Computed values

Formula, Symmetry, Theory, Remark, Formation energy [eV per atom]
Ba2Hf3O8, C2/m, OFR2, -, -3.47
In5P3As2, C2, PBEsol, -, -0.20
Ga₂SSeTe, Cm, LDA, doubtful: it includes the strain energy of another functional's geometry, -0.46
V₄PdAu₃Ni₁₆, P4̄3m, r²SCAN, -, -0.06